Computed values

When substitutional iron on the indium site (Fe_In) (11-fold site) in In3Ni2 in P-3m1 (1 in 18) is calculated with DFT-r2SCAN (remark: doubtful), the total magnetic moment per cell is 3.68 μ_B.

We ran DFT-r2SCAN on substitutional sodium on the germanium site (Na_Ge) in Ge2N2O in Cm (1 in 12) and found that its total magnetic moment per cell is 3 μ_B.